Simulation summary

Within r²SCAN+rVV10 shifted to the HSE06 gap, Tl<sub>2</sub>SrSe<sub>2</sub> (R-3m) is found to have a n(E ⊥ c) at 589 nm of 3.09 and a c-axis refractive index at 589 nm of 3.25.
MgTiNi2Sb2 (I-42d) was studied in r²SCAN shifted to the HSE06 gap, where its calculated offset of the absorption onset above the band gap equals 0.54 eV, its photon energy at which the direct absorption coefficient reaches 10 μm⁻¹ equals 1.29 eV, its direct absorption coefficient at 589 nm equals 46 per μm and its ideal solar cell efficiency for a 0.5 μm thick absorber with direct absorption only equals 11.1 %.
CoNi<sub>2</sub>Ga<sub>3</sub> (P4/mmm) was studied in r²SCAN, where its d(log moment)/d(log volume) equals 2.01 and its incompressibility K equals 175 GPa.
Within r²SCAN, BaPd<sub>2</sub>Zn<sub>3</sub> (Cmcm) is found to have a Ba-site V<sub>zz</sub> of -9.73 ×10²¹ V/m², an EFG asymmetry parameter η at the Ba site of 0.36, a size of the Ba NMR quadrupolar coupling C<sub>Q</sub> of 55.5 MHz, a position of the highest-frequency peak in the barium NQR spectrum of 28.4 MHz, a Pd-site V<sub>zz</sub> of -8.64 ×10²¹ V/m² and an EFG asymmetry parameter η at the Pd site of 0.21.
Within r²SCAN, LaCeNi2Ge4 (Amm2) is found to have an atomic volume of 19.0 Å3/atom.
RbInCrCl<sub>6</sub> (C2) was studied in r²SCAN+U+rVV10, where its CBM effective mass equals 41.00 m0.
Within r²SCAN shifted to the HSE06 gap, Ra4CaCu2O6(CO3) (Amm2) (remark: Its Cu is formally divalent, but has no moment here. Opposed spins weren't tried, and may lie lower and have a far wider gap, so this state and its values may be false) is found to have a calculated offset of the absorption onset above the band gap of 0.38 eV, a photon energy at which the direct absorption coefficient reaches 10 μm⁻¹ of 3.73 eV, a direct absorption coefficient at 589 nm of 0.00 per μm and an ideal solar cell efficiency for a 0.5 μm thick absorber with direct absorption only of 9.3 %.
Within r²SCAN, Nb4Cr2Si5 (Ibam) is found to have a Nb 4d contribution to N(E<sub>F</sub>) in states per eV per Nb atom of 0.83, a Cr 3d contribution to N(E<sub>F</sub>) in states per eV per Cr atom of 0.95 and a Si 3p contribution to N(E<sub>F</sub>) in states per eV per Si atom of 0.11.